First-principles data

Calculations on InAl4N3As2 (space group R3m) with MACE-MPA-0 (machine-learned potential) yield a lowest zone-centre optic mode frequency (negative when imaginary) of 45.47 cm⁻¹.
Calculations on NaLa2TaS6 (space group P21/c) with r²SCAN+D3(BJ)-ATM (remark: doubtful) yield a CBM effective mass of 0.78 m_0.
With PBEsol, we obtain for BaSrPtBr (space group P21/m) a Debye temperature from elastic constants of 156.0 K.
Calculations on AgAsO3 (space group C2/m) with PBEsol yield a formation energy from the elements of -0.91 eV/atom.